Calculated properties

r2SCAN+rVV10 with HSE06 band edges predicts that cubic AgCl(110) on a cubic IrP₃(110) substrate, fit 2 has a barrier height for holes going from the film to the substrate of -1.74 eV and a barrier height for electrons going from the substrate to the film of -0.0755 eV.

r²SCAN gives Be₂CoHoNi₂ (Cmmm) a bulk modulus B of 142 GPa.

r2SCAN+rVV10 predicts that rock salt HgO has a magnetic moment of 0.00 μB per atom.

r2SCAN+rVV10 gives face-centered cubic Ag(111)/hexagonal WB₂(101̄2) a work of interfacial separation of 2.33 J/m², a shortest interatomic distance across the interface of 2.24 Å and a Φ(film) − Φ(substrate) of -0.307 eV.